First-principles data

When Pt9MgAl2 [P-3m1] is calculated with DFT-PBEsol, the heat of formation is -0.66 eV per atom.

When InPt7 [Fm-3m] is calculated with DFT-PBEsol, the heat of formation is -0.18 eV per atom.

We ran DFT (LDA) on Cd2CuGaS4 [I-4] and found that its heat of formation is -0.69 eV per atom.

When CNV2 [P-6m2] is calculated with RPA@r2SCAN, the heat of formation is -0.65 eV per atom.

When Al2Ga2Y [I4/mmm] is calculated with MACE-MPA-0 (machine-learned potential), the heat of formation is -0.28 eV per atom.

When GeRh3Y2 [R-3m] is calculated with WC (remark: doubtful: it includes the strain energy of another functional's geometry), the heat of formation is -0.91 eV per atom.

When Ga2SeS [C2/m] is calculated with r2SCAN+D3(BJ), the heat of formation is -0.75 eV per atom.

We ran DFT-r2SCAN on CuNiTe [F-43m] and found that its heat of formation is -0.07 eV per atom.

When CN4Ti2 [P-3m1] is calculated with DFT-PBEsol, the heat of formation is -0.97 eV per atom.

We ran DFT (LDA) on InO4W [Cmmm] and found that its heat of formation is -2.15 eV per atom.

We ran DFT-r2SCAN on SrPtZn2Ga [Imm2] and found that its heat of formation is -0.58 eV per atom.

When MgGeO3 (phase not stated) is measured, the formation enthalpy is -1208.3 kJ/mol (298 K). When perovskite MgGeO3 [Pnma] is calculated with DFT-PBEsol, the heat of formation is -2.14 eV per atom.

We ran RPA@r2SCAN on NPdV2 [R-3m] and found that its heat of formation is -0.72 eV per atom.

We ran DFT-PBEsol on Ba3CdO8Sn2 [Pm] and found that its heat of formation is -2.08 eV per atom.

We ran DFT (LDA) on L12 Rh3V and found that its heat of formation is -0.40 eV per atom.

When AgCl6Fr2Mo [Fm-3m] is calculated with DFT-r2SCAN, the heat of formation is -1.57 eV per atom.

We ran r2SCAN+rVV10 on AuNi4Ti [F-43m] and found that its heat of formation is -0.31 eV per atom.

We ran DFT-PBEsol on AlGa3Nb4Zr4 [Amm2] and found that its heat of formation is -0.43 eV per atom.

When La2ScY [I-4m2] is calculated with DFT-HSE06, the heat of formation is 0.09 eV per atom.

We ran optB88-vdW on Mo3S5Te [P3m1] and found that its heat of formation is -0.70 eV per atom.

When B4PSb3 [R3m] is calculated with PET-OMAD-S (machine-learned potential), the heat of formation is 0.26 eV per atom.

We ran DFT-PBEsol on PS2Y3 [P-3m1] and found that its heat of formation is -2.04 eV per atom.

We ran N12 on InAuO2 [P63/mmc] and found that its heat of formation is -0.96 eV per atom.

We ran DFT-r2SCAN on Ir5Si [Cmmm] and found that its heat of formation is -0.07 eV per atom.

When InPd5 [P-6m2] is calculated with PET-MAD-S 1.6 (machine-learned potential), the heat of formation is -0.08 eV per atom.

We ran DFT-PBEsol on Al5InP6 [C222] and found that its heat of formation is -0.51 eV per atom.

We ran DFT (LDA) on Al3CuRh2 [P-3m1] and found that its heat of formation is -0.77 eV per atom.

When In2AlGaN3Sb [Cm] is calculated with TPSS (remark: doubtful: it includes the strain energy of another functional's geometry), the heat of formation is -0.05 eV per atom.

When IrRu2Ti3 [P4/mmm] is calculated with DFT-PBEsol, the heat of formation is -0.78 eV per atom.

We ran PET-MAD-S 1.6 (machine-learned potential) on Ba2Al4Si3As [P-4m2] and found that its heat of formation is -0.35 eV per atom.

We ran DFT (LDA) on TiTaRe2 [Pmmm] and found that its heat of formation is -0.29 eV per atom.

When AgCl2Cs [P4/nmm] is calculated with DFT-r2SCAN, the heat of formation is -1.46 eV per atom.